{"formula": "PdCoTa", "sg": "Cmcm", "xc": "DFT (r2SCAN)", "abs(m_spin) on Co (SOC) [μ_B]": 1.31}